Calculated properties

r²SCAN+rVV10 gives BiLiS$_2$ [P4/nmm] a hole effective mass in the heaviest direction of 1.47 mₑ, a vertical energy spacing from the valence band edge to the next band below of 0.22 eV, a minimum CB to CB+1 separation ΔE$_{min}$ around the CBM of 0.00 eV and a smallest separation ΔE$_{min}$ to the next band for near-edge hole states of 0.00 eV.
DFT-r2SCAN predicts that Al$_2$MgTe$_2$S$_2$ [R$\bar{3}$m] has a hole effective mass in the heaviest direction of 6.75 mₑ, a valence-band DOS effective mass of 2.07 mₑ, a vertical energy spacing from the valence band edge to the next band below of 0.00 eV, a smallest separation ΔE$_{min}$ to the next band for near-edge hole states of 0.00 eV and an electron Fermi surface complexity factor of 10.8.
r²SCAN+rVV10 gives anti-Ruddlesden-Popper Ba$_4$Sb$_2$O [I4/mmm] a hole effective mass in the heaviest direction of 4.47 mₑ, a vertical energy spacing from the valence band edge to the next band below of 0.00 eV, a minimum CB to CB+1 separation ΔE$_{min}$ around the CBM of 0.43 eV, a smallest separation ΔE$_{min}$ to the next band for near-edge hole states of 0.00 eV, a splitting between the spin-up and spin-down conduction band minima of 0.00 eV and a magnitude of the exchange splitting of the valence band edge of 0.00 eV.
DFT-r2SCAN predicts that Zn4GaPS4 [I-4] has a hole effective mass in the heaviest direction of 0.92 mₑ, a vertical energy spacing from the valence band edge to the next band below of 0.00 eV, a minimum same-k energy spacing from the lowest conduction band to the next near the conduction band minimum of 2.22 eV and a smallest separation ΔE$_{min}$ to the next band for near-edge hole states of 0.00 eV.
DFT-r2SCAN gives Sr-hardystonite (ZnSr$_2$Si$_2$O$_7$) a hole effective mass in the heaviest direction of 3.60 mₑ, a vertical energy spacing from the valence band edge to the next band below of 0.43 eV, a minimum CB to CB+1 separation ΔE$_{min}$ around the CBM of 1.86 eV, a smallest separation ΔE$_{min}$ to the next band for near-edge hole states of 0.14 eV, a splitting between the spin-up and spin-down conduction band minima of 0.00 eV and a magnitude of the exchange splitting of the valence band edge of 0.00 eV.
DFT-r2SCAN gives sulvanite-type TaCu$_3$Se$_4$ [P$\bar{4}$3m] a hole effective mass in the heaviest direction of 0.826 mₑ and a vertical energy spacing from the valence band edge to the next band below of 0.00 eV.
r²SCAN+rVV10 predicts that CsGeIBr$_2$ [Amm2] has a hole effective mass in the heaviest direction of 0.23 mₑ, a vertical energy spacing from the valence band edge to the next band below of 1.84 eV, a minimum CB to CB+1 separation ΔE$_{min}$ around the CBM of 0.32 eV, a smallest separation ΔE$_{min}$ to the next band for near-edge hole states of 1.74 eV, a splitting between the spin-up and spin-down conduction band minima of 0.00 eV and a magnitude of the exchange splitting of the valence band edge of 0.00 eV.
DFT-r2SCAN gives infinite-layer FeSrO$_2$ (remark: or more) a hole effective mass in the heaviest direction of 50 mₑ.
r²SCAN+rVV10 gives SnKP [P6$_3$mc] a hole effective mass in the heaviest direction of 2.54 mₑ, a vertical energy spacing from the valence band edge to the next band below of 0.85 eV, a minimum CB to CB+1 separation ΔE$_{min}$ around the CBM of 0.28 eV, a smallest separation ΔE$_{min}$ to the next band for near-edge hole states of 0.75 eV, an average effective mass of the heavier carrier of 0.50 mₑ and an e–h directional contrast of 23.3.
DFT-r2SCAN predicts that cubic spinel Zn$_2$GeO$_4$ has a hole effective mass in the heaviest direction of 2.31 mₑ, a vertical energy spacing from the valence band edge to the next band below of 0.00 eV, a minimum CB to CB+1 separation ΔE$_{min}$ around the CBM of 1.88 eV and a smallest separation ΔE$_{min}$ to the next band for near-edge hole states of 0.00 eV.
DFT-r2SCAN gives chalcopyrite CaGeN$_2$ a hole effective mass in the heaviest direction of 1.98 mₑ, a vertical energy spacing from the valence band edge to the next band below of 0.71 eV, a minimum same-k energy spacing from the lowest conduction band to the next near the conduction band minimum of 1.14 eV, a smallest separation ΔE$_{min}$ to the next band for near-edge hole states of 0.61 eV, a splitting between the spin-up and spin-down conduction band minima of 0.00 eV and a magnitude of the exchange splitting of the valence band edge of 0.00 eV.
r²SCAN+rVV10 gives ZnBeBr4 [I222] a hole effective mass in the heaviest direction of 3.99 mₑ, a vertical energy spacing from the valence band edge to the next band below of 0.01 eV, a minimum CB to CB+1 separation ΔE$_{min}$ around the CBM of 1.25 eV, a smallest separation ΔE$_{min}$ to the next band for near-edge hole states of 0.00 eV, a splitting between the spin-up and spin-down conduction band minima of 0.00 eV and a magnitude of the exchange splitting of the valence band edge of 0.00 eV.
r²SCAN+D4 predicts that MoTeSe [P$\bar{3}$m1] (remark: or more) has a hole effective mass in the heaviest direction of 50 mₑ.
DFT-r2SCAN predicts that FeCa$_2$N$_2$ [C2/m] has a hole effective mass in the heaviest direction of 47.71 mₑ, a vertical energy spacing from the valence band edge to the next band below of 0.45 eV, a minimum CB to CB+1 separation ΔE$_{min}$ around the CBM of 0.00 eV, a smallest separation ΔE$_{min}$ to the next band for near-edge hole states of 0.29 eV, a splitting between the spin-up and spin-down conduction band minima of 0.00 eV and a magnitude of the exchange splitting of the valence band edge of 0.00 eV.
r²SCAN+rVV10 predicts that HgBiI$_5$ [P4/n] has a hole effective mass in the heaviest direction of 2.56 mₑ, a vertical energy spacing from the valence band edge to the next band below of 0.15 eV, a minimum CB to CB+1 separation ΔE$_{min}$ around the CBM of 0.24 eV and a smallest separation ΔE$_{min}$ to the next band for near-edge hole states of 0.01 eV.
DFT-r2SCAN predicts that SnInSeCl [Pmn2$_1$] has a hole effective mass in the heaviest direction of 11.25 mₑ, a valence-band DOS effective mass of 1.15 mₑ, a vertical energy spacing from the valence band edge to the next band below of 0.28 eV and a smallest separation ΔE$_{min}$ to the next band for near-edge hole states of 0.00 eV.
r²SCAN+rVV10 predicts that CaCuICl2 [P-3m1] (remark: or more) has a hole effective mass in the heaviest direction of 50 mₑ.
DFT-r2SCAN predicts that MgNH [P4/nmm] has a hole effective mass in the heaviest direction of 2.94 mₑ, a vertical energy spacing from the valence band edge to the next band below of 0.00 eV, a minimum CB to CB+1 separation ΔE$_{min}$ around the CBM of 1.72 eV, a smallest separation ΔE$_{min}$ to the next band for near-edge hole states of 0.00 eV and a r2SCAN mean in-plane electron effective mass m$_e$* of 0.29 mₑ.
r²SCAN+rVV10 gives Bi$_2$Sr$_4$O [I4/mmm] a hole effective mass in the heaviest direction of 1.34 mₑ, a vertical energy spacing from the valence band edge to the next band below of 0.00 eV, a minimum CB to CB+1 separation ΔE$_{min}$ around the CBM of 0.31 eV, a smallest separation ΔE$_{min}$ to the next band for near-edge hole states of 0.00 eV and an average effective mass of the heavier carrier of 0.41 mₑ.
DFT-r2SCAN predicts that 2H-NbLiS$_2$ has a hole effective mass in the heaviest direction of 0.64 mₑ, a vertical energy spacing from the valence band edge to the next band below of 0.97 eV, a minimum CB to CB+1 separation ΔE$_{min}$ around the CBM of 0.45 eV, a smallest separation ΔE$_{min}$ to the next band for near-edge hole states of 0.64 eV, a splitting between the spin-up and spin-down conduction band minima of 0.00 eV and a magnitude of the exchange splitting of the valence band edge of 0.00 eV.
DFT-r2SCAN predicts that CaSrTe$_2$O$_6$ [P$\bar{1}$] has a hole effective mass in the heaviest direction of 25.82 mₑ, a vertical energy spacing from the valence band edge to the next band below of 0.06 eV, a minimum CB to CB+1 separation ΔE$_{min}$ around the CBM of 0.03 eV, a smallest separation ΔE$_{min}$ to the next band for near-edge hole states of 0.00 eV, a splitting between the spin-up and spin-down conduction band minima of 0.00 eV and a magnitude of the exchange splitting of the valence band edge of 0.00 eV.
r²SCAN+rVV10 predicts that Cu3TaTe4 [P-43m] has a hole effective mass in the heaviest direction of 0.56 mₑ, a vertical energy spacing from the valence band edge to the next band below of 0.00 eV, a minimum CB to CB+1 separation ΔE$_{min}$ around the CBM of 0.37 eV, a smallest separation ΔE$_{min}$ to the next band for near-edge hole states of 0.00 eV and an electron Fermi surface complexity factor of 3.6.
r²SCAN+rVV10 gives Cu2MgTe2 [P-3m1] a hole effective mass in the heaviest direction of 1.41 mₑ, a vertical energy spacing from the valence band edge to the next band below of 0.20 eV, a minimum CB to CB+1 separation ΔE$_{min}$ around the CBM of 1.80 eV, a smallest separation ΔE$_{min}$ to the next band for near-edge hole states of 0.00 eV and an electron Fermi surface complexity factor of 6.7.
r²SCAN+rVV10 gives KSnSb [P63mc] a hole effective mass in the heaviest direction of 2.13 mₑ, a vertical energy spacing from the valence band edge to the next band below of 0.69 eV, a minimum CB to CB+1 separation ΔE$_{min}$ around the CBM of 0.63 eV, a smallest separation ΔE$_{min}$ to the next band for near-edge hole states of 0.52 eV and a p-type Fermi surface complexity factor N$_v$*K* of 7.4.